r2SCAN+rVV10//rev-vdW-DF2 run on transfer of one oxygen atom from N₂O* to the surface, leaving N₂*, on Ru(0001) initially covered with 1.9 EtCp groups/nm², 1.59 nm² surface supercell (remark: the same calculation in rev-vdW-DF2 missed its lab check on clean surfaces' barriers; the barrier may be too high, as the path starts above the reactants' lowest state; the saddle has no imaginary mode on a rigid slab; the saddle is mainly another motion than the bond's breaking) finished: forward activation barrier from the adsorbed reactant = 0.64 eV, Ea of the reverse step, with the products adsorbed apart as the reference = 3.23 eV, apparent activation barrier, referenced to the gas-phase reactant = -1.21 eV
rev-vdW-DF2 run on reaction Rh(acac)(CO)2* → Rh(acac)(CO)* + CO* on Rh(111) precovered with 10.2 Si per nm², 1.57 nm² cell, acac: acetylacetonate (remark: this method missed its lab check on clean surfaces' barriers) finished: forward activation barrier from the adsorbed reactant = 0.82 eV, apparent activation barrier, referenced to the gas-phase reactant = -2.16 eV
rev-vdW-DF2 run on cleavage of fluorine from surface-bound AlH₃F, with AlH₃ and F both staying adsorbed, on Al₃Ta(110) terminated by aluminum (remark: this method missed its lab check; only an estimate, as no saddle converged) finished: forward activation barrier from the adsorbed reactant = 0.21 eV
optB88-vdW//rev-vdW-DF2 run on the reaction HCO* → CO* + H* on Al/Ir-terminated IrAl(110) (remark: the same calculation in rev-vdW-DF2 missed its lab check) finished: forward activation barrier from the adsorbed reactant = 0.87 eV
RPBE//rev-vdW-DF2 run on the reaction C2H5* → CH3* + CH2* on Ni/Si-terminated NiSi(010) (axes b < a < c) finished: forward activation barrier from the adsorbed reactant = 2.23 eV
r2SCAN+rVV10//rev-vdW-DF2 run on the reaction CH2NH2* → CH2NH* + H* on Mo(110) (remark: the same calculation in rev-vdW-DF2 missed its lab check) finished: forward activation barrier from the adsorbed reactant = 0.91 eV
r2SCAN+rVV10//rev-vdW-DF2 run on reaction TiCpN* → TiN* + (Cp)* on N/Ti-terminated TiN(100) (remark: the same calculation in rev-vdW-DF2 missed its lab check) finished: forward activation barrier from the adsorbed reactant = 1.73 eV
RPBE//rev-vdW-DF2 run on transfer of one hydrogen atom from adsorbed Mo(C₆H₆)(NH₃) to the Mo/N-terminated β-Mo₂N(001) surface to leave adsorbed Mo(C₆H₆)(NH₂) (remark: close to its periodic image, so may depend on the cell's size) finished: forward activation barrier from the adsorbed reactant = 1.10 eV